V_O + N near the interface of a-SiO2 on a-InGaZnO4 (model 2) (in the amorphous InGaZnO4, 1.2 Å away from interface 1) was studied in r2SCAN meta-GGA (remark: one site in one model; the glass itself may hold the carrier; an unsure charge correction; the same calculation in HSE06 missed its lab check), where its thermodynamic transition level ε(+3/+1) relative to the valence band maximum of amorphous InGaZnO4 equals 0.18 eV.
an O vacancy near the interface of amorphous Al2O3 on amorphous InGaZnO4 (2.4 Å into the amorphous InGaZnO4 from interface 1) was studied in TASK (remark: one site in one model; a metastable level in HSE06; the glass itself may hold the carrier; the same calculation in HSE06 missed its lab check), where its thermodynamic transition level ε(+1/0) relative to the valence band maximum of amorphous InGaZnO4 equals 1.50 eV.